Computed values

When La₈AgAuAl₂ (I4/mmm, No. 139) is calculated with PET-OMat-S (machine-learned potential), the formation energy is -0.3 eV/atom.
When CaCu₄Sb₂ (R3̄m, No. 166) is calculated with r2SCAN, the formation energy is -0.3 eV/atom.
When BaCaPd₄Zn₄ (Cmmm, No. 65) is calculated with SOGGA11, the formation energy is -0.5 eV/atom.
When BaPdO₃ (P6₃22, No. 182) is calculated with LDA (remark: doubtful: it includes the strain energy of another functional's geometry), the formation energy is -1.7 eV/atom.